Simulation summary

GeC in R-3m (-1.5% equibiaxial strain in (0001)) was studied in HSE12s, where its calculated direct gap Eg,dir equals 2.994 eV. Within HSE, K2HfCl2I4 in C2/m (ε_[001] = -1.2%, uniaxial) is found to have a calculated direct gap Eg,dir of 3.003 eV. RuTiAl in I4mm was studied in r2SCAN-L, where its average volume per atom equals 14.8 Å^3/atom. Within r²SCAN, L12 MnNi3 (ε_[110] = -2%, uniaxial) is found to have a calculated band gap of 0.00 eV. As measured, unstrained MnNi3 (ordered fcc, Pm-3m) has a band gap of 0 eV (metallic, no gap). Within LDA, RhCu2Ga in P4/mmm (+3% strain along the [110] axis, no transverse cell relaxation) is found to have an average DOS within approximately ±0.2 eV of the Fermi level of 0.236 states/eV per atom, an average vF of 6.489 10⁵ m/s, a strain energy Es of 10.78 meV per atom and a tension-positive uniaxial stress of 9.090 GPa. Within GGA-PBEsol, Rb4SeTe in R-3m (-3.6% biaxial strain in the (11-20) plane, other dimensions held) (remark: without LO-TO splitting) is found to have an ω_max(Γ) of 119 1/cm. V2Pd in Fmmm was studied in HSE (remark: doubtful: it includes the strain energy of another functional's geometry), where its E − E(P4/nmm) equals 53.47 meV per atom. Ba3As2P4N8O6 in P-1 (ε_[001] = +2.4%, uniaxial) was studied in r2SCAN+SOC, where its average volume per atom equals 13.9 Å^3/atom. Within SG4, Hf2AlSi2 in Immm (-1.6% equibiaxial strain in (010)) is found to have an average DOS within approximately ±0.2 eV of the Fermi level of 0.390 states/eV per atom, a strain energy Es of 7.438 meV per atom and an average in-plane stress (tensile positive) of -4.482 GPa. PtPd2 in Cmcm (-1.5% uniaxial strain along [001]) was studied in AM05, where its average DOS within approximately ±0.2 eV of the Fermi level equals 1.959 states/eV per atom. BaMgO2 in P4/nmm was studied in AK13 (remark: doubtful), where its mh* (harmonic average over directions) equals 1.733 m_e. V4W in R-3m was studied in optB88-vdW, where its average volume per atom equals 13.8 Å^3/atom. Within GFN1-xTB (tight binding), 1T-PtS2 (-3% equibiaxial strain in (10-10)) is found to have a strain energy Es of -69.88 meV per atom and an average in-plane stress (tensile positive) of 1.985 GPa. KLiZnO2 in P3m1 was studied in WC, where its average volume per atom equals 12.6 Å^3/atom. KSrSb in P63/mmc was studied in mBEEF, where its average volume per atom equals 35.9 Å^3/atom. Within rVV10, SiSTe in P21/c is found to have an enthalpy of formation of -0.35 eV per atom.